Simulation summary

crystal & space group & method & result \\
\hline
Sc$_{3}$As$_{2}$P & P$\bar{3}$m1 & r²SCAN & plasma frequency 2.68 eV; v$_{F}$,rms 7.13 ×10⁵ m/s; figure of merit ρ$_{0λ}$ 49.6 ×10⁻¹⁶ Ω m²; ħω_p,min 2.67 eV; largest intraband plasma frequency 2.68 eV; figure of merit ρλ along the optimal transport axis 49.4 ×10⁻¹⁶ Ω m² \\
Hf$_{3}$VZn$_{8}$ & R3m & r²SCAN & plasma frequency 2.56 eV; v$_{F}$,rms 3.54 ×10⁵ m/s; figure of merit ρ$_{0λ}$ 29.0 ×10⁻¹⁶ Ω m²; ħω_p,min 2.23 eV; largest intraband plasma frequency 2.71 eV; figure of merit ρλ along the optimal transport axis 25.5 ×10⁻¹⁶ Ω m² \\
CaYIn$_{6}$ & P4/mmm & r²SCAN & plasma frequency 6.18 eV; v$_{F}$,rms 9.00 ×10⁵ m/s; figure of merit ρ$_{0λ}$ 12.3 ×10⁻¹⁶ Ω m²; ħω_p,min 6.05 eV; largest intraband plasma frequency 6.43 eV; figure of merit ρλ along the optimal transport axis 11.6 ×10⁻¹⁶ Ω m² \\
LaYPd4Sn2 & R-3m & r²SCAN & plasma frequency 4.93 eV; v$_{F}$,rms 5.94 ×10⁵ m/s; figure of merit ρ$_{0λ}$ 13.4 ×10⁻¹⁶ Ω m²; ħω_p,min 4.02 eV; largest intraband plasma frequency 5.33 eV; figure of merit ρλ along the optimal transport axis 12.1 ×10⁻¹⁶ Ω m² \\
LaAuAl$_{3}$ & I4mm & r²SCAN & plasma frequency 4.15 eV; v$_{F}$,rms 7.65 ×10⁵ m/s; figure of merit ρ$_{0λ}$ 22.8 ×10⁻¹⁶ Ω m²; ħω_p,min 3.95 eV; largest intraband plasma frequency 4.24 eV; figure of merit ρλ along the optimal transport axis 22.6 ×10⁻¹⁶ Ω m² \\
Ni$_{6}$ZnIn & P4/mmm & r²SCAN & plasma frequency 4.87 eV; v$_{F}$,rms 4.15 ×10⁵ m/s; figure of merit ρ$_{0λ}$ 10.5 ×10⁻¹⁶ Ω m²; ħω_p,min 4.85 eV; largest intraband plasma frequency 4.90 eV; figure of merit ρλ along the optimal transport axis 10.4 ×10⁻¹⁶ Ω m² \\
LaSc2MgPt2 & P-3m1 & r²SCAN & plasma frequency 3.41 eV; v$_{F}$,rms 3.61 ×10⁵ m/s; figure of merit ρ$_{0λ}$ 16.4 ×10⁻¹⁶ Ω m²; ħω_p,min 3.31 eV; largest intraband plasma frequency 3.59 eV; figure of merit ρλ along the optimal transport axis 13.4 ×10⁻¹⁶ Ω m² \\
Ca$_{6}$Ag$_{5}$Sn & Immm & r²SCAN & plasma frequency 4.02 eV; v$_{F}$,rms 5.45 ×10⁵ m/s; figure of merit ρ$_{0λ}$ 17.8 ×10⁻¹⁶ Ω m²; ħω_p,min 3.75 eV; largest intraband plasma frequency 4.19 eV; figure of merit ρλ along the optimal transport axis 16.7 ×10⁻¹⁶ Ω m² \\
Sr2Cu4ZnGe3 & P-4m2 & r²SCAN & plasma frequency 4.84 eV; v$_{F}$,rms 6.00 ×10⁵ m/s; figure of merit ρ$_{0λ}$ 14.1 ×10⁻¹⁶ Ω m²; ħω_p,min 4.02 eV; largest intraband plasma frequency 5.20 eV; figure of merit ρλ along the optimal transport axis 12.2 ×10⁻¹⁶ Ω m² \\
LaBi$_{5}$ & Cmmm & r2SCAN+rVV10 & plasma frequency 5.27 eV; v$_{F}$,rms 8.11 ×10⁵ m/s; figure of merit ρ$_{0λ}$ 15.5 ×10⁻¹⁶ Ω m²; ħω_p,min 4.74 eV; largest intraband plasma frequency 5.68 eV; figure of merit ρλ along the optimal transport axis 14.0 ×10⁻¹⁶ Ω m² \\
Ni$_{2}$Pt$_{3}$Ag & P4/mmm & r²SCAN & plasma frequency 6.18 eV; v$_{F}$,rms 5.03 ×10⁵ m/s; figure of merit ρ$_{0λ}$ 8.31 ×10⁻¹⁶ Ω m²; ħω_p,min 4.95 eV; largest intraband plasma frequency 6.71 eV; figure of merit ρλ along the optimal transport axis 7.06 ×10⁻¹⁶ Ω m² \\
Cu2MnCr3Se8 & R-3m & r²SCAN & plasma frequency 2.03 eV; v$_{F}$,rms 3.32 ×10⁵ m/s; figure of merit ρ$_{0λ}$ 41.2 ×10⁻¹⁶ Ω m²; ħω_p,min 2.02 eV; largest intraband plasma frequency 2.05 eV; figure of merit ρλ along the optimal transport axis 40.9 ×10⁻¹⁶ Ω m² \\
Sc$_{2}$HfRu$_{3}$ & P4/mmm & r²SCAN & plasma frequency 6.32 eV; v$_{F}$,rms 6.91 ×10⁵ m/s; figure of merit ρ$_{0λ}$ 9.04 ×10⁻¹⁶ Ω m²; ħω_p,min 6.24 eV; largest intraband plasma frequency 6.37 eV; figure of merit ρλ along the optimal transport axis 8.91 ×10⁻¹⁶ Ω m² \\
CoPt$_{7}$ & Fm$\bar{3}$m & r²SCAN & plasma frequency 6.81 eV; v$_{F}$,rms 5.35 ×10⁵ m/s; figure of merit ρ$_{0λ}$ 6.54 ×10⁻¹⁶ Ω m²; spin polarization of the current 0.0 % \\
YAgSb$_{2}$ & P4/nmm & r²SCAN & plasma frequency 4.48 eV; v$_{F}$,rms 8.18 ×10⁵ m/s; figure of merit ρ$_{0λ}$ 23.5 ×10⁻¹⁶ Ω m²; ħω_p,min 1.94 eV; largest intraband plasma frequency 5.31 eV; figure of merit ρλ along the optimal transport axis 17.5 ×10⁻¹⁶ Ω m² \\
Cr$_{2}$ZnN & R3m & r²SCAN & plasma frequency 1.18 eV; v$_{F}$,rms 1.78 ×10⁵ m/s; figure of merit ρ$_{0λ}$ 66.6 ×10⁻¹⁶ Ω m²; ħω_p,min 0.74 eV; largest intraband plasma frequency 1.35 eV; figure of merit ρλ along the optimal transport axis 51.6 ×10⁻¹⁶ Ω m² \\
Zr$_{2}$TiNi$_{2}$ & P4/mbm & r²SCAN & plasma frequency 2.27 eV; v$_{F}$,rms 1.75 ×10⁵ m/s; figure of merit ρ$_{0λ}$ 18.6 ×10⁻¹⁶ Ω m²; ħω_p,min 1.68 eV; largest intraband plasma frequency 3.13 eV; figure of merit ρλ along the optimal transport axis 10.3 ×10⁻¹⁶ Ω m² \\
La$_{5}$Au$_{2}$Ga & I4/mcm & r²SCAN & plasma frequency 2.36 eV; v$_{F}$,rms 2.61 ×10⁵ m/s; figure of merit ρ$_{0λ}$ 24.9 ×10⁻¹⁶ Ω m²; ħω_p,min 2.30 eV; largest intraband plasma frequency 2.40 eV; figure of merit ρλ along the optimal transport axis 24.3 ×10⁻¹⁶ Ω m² \\
Hf$_{3}$PdPt$_{12}$ & P4/mmm & r²SCAN & plasma frequency 3.56 eV; v$_{F}$,rms 3.47 ×10⁵ m/s; figure of merit ρ$_{0λ}$ 15.9 ×10⁻¹⁶ Ω m²; ħω_p,min 2.06 eV; largest intraband plasma frequency 4.10 eV; figure of merit ρλ along the optimal transport axis 12.3 ×10⁻¹⁶ Ω m² \\
Pt$_{8}$Si & I4/mmm & r²SCAN & plasma frequency 5.72 eV; v$_{F}$,rms 4.20 ×10⁵ m/s; figure of merit ρ$_{0λ}$ 7.15 ×10⁻¹⁶ Ω m²; ħω_p,min 5.56 eV; largest intraband plasma frequency 6.03 eV; figure of merit ρλ along the optimal transport axis 6.52 ×10⁻¹⁶ Ω m² \\
Ni$_{2}$PdGa$_{3}$ & P4/mmm & r²SCAN & plasma frequency 6.82 eV; v$_{F}$,rms 7.77 ×10⁵ m/s; figure of merit ρ$_{0λ}$ 8.37 ×10⁻¹⁶ Ω m²; ħω_p,min 6.54 eV; largest intraband plasma frequency 6.96 eV; figure of merit ρλ along the optimal transport axis 7.79 ×10⁻¹⁶ Ω m² \\
Mg$_{3}$Cu & Pnma & r²SCAN & plasma frequency 5.30 eV; v$_{F}$,rms 7.61 ×10⁵ m/s; figure of merit ρ$_{0λ}$ 14.3 ×10⁻¹⁶ Ω m²; ħω_p,min 4.58 eV; largest intraband plasma frequency 5.92 eV; figure of merit ρλ along the optimal transport axis 12.2 ×10⁻¹⁶ Ω m² \\
Ta3V8Ir & R3m & r²SCAN & plasma frequency 3.33 eV; v$_{F}$,rms 2.97 ×10⁵ m/s; figure of merit ρ$_{0λ}$ 14.7 ×10⁻¹⁶ Ω m²; ħω_p,min 3.22 eV; largest intraband plasma frequency 3.39 eV; figure of merit ρλ along the optimal transport axis 13.8 ×10⁻¹⁶ Ω m² \\
Ba$_{2}$BiTe$_{4}$ & C2/m & r2SCAN+rVV10 & plasma frequency 3.39 eV; v$_{F}$,rms 6.99 ×10⁵ m/s; figure of merit ρ$_{0λ}$ 35.0 ×10⁻¹⁶ Ω m²; ħω_p,min 0.72 eV; largest intraband plasma frequency 4.24 eV; figure of merit ρλ along the optimal transport axis 22.3 ×10⁻¹⁶ Ω m² \\
La$_{2}$PdAu$_{2}$ & C2/m & r²SCAN & plasma frequency 3.06 eV; v$_{F}$,rms 3.95 ×10⁵ m/s; figure of merit ρ$_{0λ}$ 22.7 ×10⁻¹⁶ Ω m²; ħω_p,min 2.42 eV; largest intraband plasma frequency 3.69 eV; figure of merit ρλ along the optimal transport axis 15.8 ×10⁻¹⁶ Ω m² \\
Au$_{3}$Sb$_{2}$ & C2/c & r²SCAN & plasma frequency 4.06 eV; v$_{F}$,rms 6.35 ×10⁵ m/s; figure of merit ρ$_{0λ}$ 20.3 ×10⁻¹⁶ Ω m²; ħω_p,min 3.72 eV; largest intraband plasma frequency 4.26 eV; figure of merit ρλ along the optimal transport axis 18.2 ×10⁻¹⁶ Ω m² \\
Zr$_{5}$CoPt$_{2}$ & Pbam & r²SCAN & plasma frequency 2.63 eV; v$_{F}$,rms 2.48 ×10⁵ m/s; figure of merit ρ$_{0λ}$ 19.1 ×10⁻¹⁶ Ω m²; ħω_p,min 2.01 eV; largest intraband plasma frequency 3.26 eV; figure of merit ρλ along the optimal transport axis 13.4 ×10⁻¹⁶ Ω m² \\
Y$_{2}$Rh$_{2}$Sn & C2/c & r²SCAN & plasma frequency 2.92 eV; v$_{F}$,rms 3.14 ×10⁵ m/s; figure of merit ρ$_{0λ}$ 19.6 ×10⁻¹⁶ Ω m²; ħω_p,min 2.23 eV; largest intraband plasma frequency 3.44 eV; figure of merit ρλ along the optimal transport axis 14.9 ×10⁻¹⁶ Ω m² \\
Mg5Zn2In4 & Pbam & r²SCAN & plasma frequency 6.22 eV; v$_{F}$,rms 9.48 ×10⁵ m/s; figure of merit ρ$_{0λ}$ 12.9 ×10⁻¹⁶ Ω m²; ħω_p,min 5.16 eV; largest intraband plasma frequency 7.23 eV; figure of merit ρλ along the optimal transport axis 10.4 ×10⁻¹⁶ Ω m² \\
FeCoRuAl & F$\bar{4}$3m & r²SCAN & plasma frequency 4.11 eV; v$_{F}$,rms 3.78 ×10⁵ m/s; figure of merit ρ$_{0λ}$ 12.5 ×10⁻¹⁶ Ω m²; spin polarization of the current 43 % \\
Au$_{6}$In$_{2}$Ga & P$\bar{3}$m1 & r²SCAN & plasma frequency 5.55 eV; v$_{F}$,rms 8.57 ×10⁵ m/s; figure of merit ρ$_{0λ}$ 14.8 ×10⁻¹⁶ Ω m²; ħω_p,min 4.88 eV; largest intraband plasma frequency 5.86 eV; figure of merit ρλ along the optimal transport axis 13.4 ×10⁻¹⁶ Ω m² \\
Ca$_{4}$RuZn & C2/c & r²SCAN & plasma frequency 2.59 eV; v$_{F}$,rms 3.27 ×10⁵ m/s; figure of merit ρ$_{0λ}$ 25.5 ×10⁻¹⁶ Ω m²; ħω_p,min 2.40 eV; largest intraband plasma frequency 2.90 eV; figure of merit ρλ along the optimal transport axis 20.6 ×10⁻¹⁶ Ω m² \\